Computed values

Crystal & Space group & Case & Functional & Remark & Electron band mass [m_0] \\
\hline
Al$_{3}$Cd$_{2}$InO$_{8}$ & R$\bar{3}$m & - & DFT (LDA) & - & 0.27 \\
Cd$_{2}$Mg$_{7}$Te$_{10}$Zn & Pm & - & DFT (LDA) & - & 0.12 \\
Be$_{2}$Cd$_{4}$HgSe$_{8}$Zn & Cm & - & DFT-PBE & - & 0.09 \\
Mg2Hg2Se3S & Fmm2 & - & PBEsol+D3(BJ) & - & 0.10 \\
ScTaO$_{4}$ (scandium orthotantalate) & Cmc2$_{1}$ & - & DFT (LDA) & doubtful & 2.00 \\
SSb$_{2}$SeTe & Pm & - & PBE+D3(BJ) & - & 0.21 \\
SbScSe$_{2}$Te & R3m & - & DFT-PBE & - & 0.55 \\
CdMgS$_{4}$Zn$_{2}$ & R3m & - & vdW-DF-cx & - & 0.18 \\
KNaNbO$_{6}$Ta & Pmmm & - & optB86b-vdW & - & 0.41 \\
Br$_{4}$Cd$_{3}$Cl$_{2}$ & P$\bar{1}$ & two-dimensional structure, 1L & DFT (LDA) & - & 0.70 \\
Ba$_{2}$CaHfO$_{9}$Zr$_{2}$ & Amm2 & - & DFT-PBEsol & - & 0.55 \\
Al$_{2}$InN$_{6}$Sc$_{2}$Y & C2 & - & rev-vdW-DF2 & doubtful & 0.52 \\